{"formula": "CrTe3Se8", "sg": "P-3m1", "xc": "r2SCAN+rVV10", "remark": "doubtful: it includes the strain energy of another functional's geometry", "formation energy referenced to the P-3m1 phases of TeSe2 and CrSe2 [meV per atom]": 8.375}